DFT results

Crystal; Symmetry; Method; Remark; Excess enthalpy over a mechanical mixture of Cmcm ScGe and Cmcm LuGe [meV atom⁻¹]
LuScGe2; Pm; SCAN; doubtful: it includes the strain energy of another functional's geometry; 4.434